Simulation summary

Within PBE, cubic Co1 Ni1 Si1(110) surface (F-43m) (3.8 Å thick layer) is found to have a DOS near EF (about ±0.2 eV) of 1.437 states/eV per atom, a spin polarization ratio near the Fermi energy of -45.49 % and a largest atomic spin magnetic moment of 1.171 Bohr magnetons.
Within PBEsol, the (001) surface of Ru2Rh (Cmcm) (8.5 Å film) is found to have a DOS near EF (about ±0.2 eV) of 1.261 states/eV per atom.
orthorhombic chromium arsenide(100) surface (8.4 Å thick layer) was studied in PBEsol (remark: doubtful: the cells may differ in a second way, such as a distortion that only some of them made, so their differences needn't come from the stated change), where its DOS near EF (about ±0.2 eV) equals 0.668 states/eV per atom, its spin polarization ratio near the Fermi energy equals 42.63 % and its largest atomic spin magnetic moment equals 2.924 Bohr magnetons.
orthorhombic C1 N4 Ti5(010) surface (Immm) (6.4 Å thick layer) was studied in PBE, where its DOS near EF (about ±0.2 eV) equals 0.372 states/eV per atom.
The (110) surface of L10 AuCu (P4/mmm) (6.0 Å film) was studied in RPBE (remark: doubtful), where its DOS near EF (about ±0.2 eV) equals 0.319 states/eV per atom.
Within PBEsol, L12 Pd3Au(111) surface (4.5 Å thick layer) is found to have a DOS near EF (about ±0.2 eV) of 1.648 states/eV per atom.
monoclinic ordered Hf0.5Ti0.5Ge0.5Si1.5(100) surface (C2) (4.3 Å thick layer) was studied in PBEsol, where its DOS near EF (about ±0.2 eV) equals 0.587 states/eV per atom.
Within r2SCAN+SOC, a (101)-oriented film of Co1 Mo1 (around 8 Å thick, {111} surface in the parent cubic setting, substitutional Rh on the outermost Co sites) is found to have a DOS near EF (about ±0.2 eV) of 0.996 states/eV per atom.
Within PBE, B27 titanium monosilicide(100) surface (13.1 Å thick layer) is found to have a DOS near EF (about ±0.2 eV) of 0.555 states/eV per atom.
Within PBE, the (11-20) surface of MoSi3C4 (P3m1) (4.7 Å film) is found to have a DOS near EF (about ±0.2 eV) of 0.292 states/eV per atom.
A (111)-oriented film of titanium dihydride (around 8 angstroms thick, outermost hydrogen swapped out for fluorine) was studied in optB86b-vdW, where its DOS near EF (about ±0.2 eV) equals 0.630 states/eV per atom.
orthorhombic cobalt monoboride(001) surface (Pnma) (5.8 Å thick layer) was studied in LDA, where its DOS near EF (about ±0.2 eV) equals 0.823 states/eV per atom.